DFT results

NiSrSeO₆ [No. 149] was studied in LDA (remark: doubtful), where its low-frequency dielectric constant equals 11.
In₂AgLiTe₄ [No. 82] was studied in PBEsol (remark: doubtful), where its low-frequency dielectric constant equals 12.